r2SCAN meta-GGA predicts that the chlorine–vacancy pair moving on the sulfur sublattice in zincblende ZnS (space group No. 216) (path: the lowest for long-range travel, charge +1) (remark: a rival form or path lies close; it may have changed its form; not checked against measurements) has a minimum hopping barrier among orientations at ε$_{biaxial}$ = -2% in the (001) plane of 2.884 eV. r2SCAN meta-GGA predicts that B migration by the interstitial mechanism in C (space group Fd-3m) (path: the lowest for long-range travel, charge -1) (remark: a rival form or path lies close; it may have changed its form; this method missed its lab check) has a minimum hopping barrier among orientations at ε$_{biaxial}$ = -2% in the (001) plane of 4.553 eV.